DFT results

ωB97M-V//ωB97X-D3(BJ) run on gas-phase dissociation SbCl2(OMe)⁻ → SbCl(OMe) + Cl⁻ (remark: not checked against measurements) finished: E_diss at 0 K = 1.44 eV
ωB97M-V//ωB97X-D3(BJ) run on gas-phase dissociation MoO(NMe2)2⁺ → Mo(NMe2)2 + O⁺ (remark: not checked against measurements) finished: E_diss at 0 K = 14.16 eV
ωB97M-V//ωB97X-D3(BJ) run on the gas-phase dissociation SiMeCl3⁻ → SiCl3⁻ + CH3 (remark: not checked against measurements) finished: E_diss at 0 K = 1.28 eV
ωB97M-V//ωB97X-D3(BJ) run on gas-phase fragmentation of CoCl(CO)3⁺ to Cl⁺ and neutral Co(CO)3 (remark: not checked against measurements; a ground state's spin is unsure) finished: E_diss at 0 K = 8.39 eV
ωB97M-V//ωB97X-D3(BJ) run on the gas-phase dissociation InMe(OSiMe3)⁻ → InMe + OSiMe3⁻ (remark: not checked against measurements) finished: E_diss at 0 K = 1.70 eV
ωB97M-V//ωB97X-D3(BJ) run on gas-phase dissociation In(iPr)2⁻ → In(iPr)⁻ + iPr (remark: not checked against measurements) finished: E_diss at 0 K = 1.92 eV
ωB97M-V//ωB97X-D3(BJ) run on gas-phase fragmentation of SnH2F⁺ to F⁺ and neutral SnH2 (remark: not checked against measurements) finished: E_diss at 0 K = 13.26 eV
ωB97M-V//ωB97X-D3(BJ) run on gas-phase dissociation HfCpBr3⁺ → HfBr3⁺ + Cp (remark: not checked against measurements) finished: E_diss at 0 K = 2.97 eV